First-principles data

intermetallic LaYInGa in F-43m, cubic by MACE-MPA-0 (machine-learned potential) -> polycrystalline longitudinal elastic wave velocity v_l 3.576 km s⁻¹, transverse elastic wave velocity in the polycrystal 1.780 km s⁻¹, Debye temperature from elastic wave velocities 198.1 K
ordered In0.2Ga0.2Al0.6Sb in Imm2, orthorhombic by DFT (PBEsol) -> polycrystalline longitudinal elastic wave velocity v_l 4.258 km s⁻¹, transverse elastic wave velocity in the polycrystal 2.382 km s⁻¹, Debye temperature from elastic wave velocities 253.9 K
intermetallic ScRhCoIn in F-43m, cubic by SevenNet-0 (machine-learned potential) -> polycrystalline longitudinal elastic wave velocity v_l 4.405 km s⁻¹, transverse elastic wave velocity in the polycrystal 1.703 km s⁻¹, Debye temperature from elastic wave velocities 227.9 K
Cu5AgSn2Sb2 in Pm by DFT (r2SCAN) -> polycrystalline longitudinal elastic wave velocity v_l 3.647 km s⁻¹, transverse elastic wave velocity in the polycrystal 1.381 km s⁻¹, Debye temperature from elastic wave velocities 178.8 K
Cr3Si-type Nb3Rh by MACE-MPA-0 (machine-learned potential) -> polycrystalline longitudinal elastic wave velocity v_l 5.698 km s⁻¹, transverse elastic wave velocity in the polycrystal 2.904 km s⁻¹, Debye temperature from elastic wave velocities 374.5 K
intermetallic Co4PdNi in Amm2, orthorhombic by DFT (PBEsol) -> polycrystalline longitudinal elastic wave velocity v_l 6.053 km s⁻¹, transverse elastic wave velocity in the polycrystal 3.178 km s⁻¹, Debye temperature from elastic wave velocities 473.0 K
intermetallic ZnGaBi in F-43m, cubic by DFT (PBEsol) -> polycrystalline longitudinal elastic wave velocity v_l 3.208 km s⁻¹, transverse elastic wave velocity in the polycrystal 1.653 km s⁻¹, Debye temperature from elastic wave velocities 192.3 K
Ga4AlIn3As6Sb2 in Cm by PET-MAD-S 1.6 (machine-learned potential) -> polycrystalline longitudinal elastic wave velocity v_l 4.297 km s⁻¹, transverse elastic wave velocity in the polycrystal 2.427 km s⁻¹, Debye temperature from elastic wave velocities 270.0 K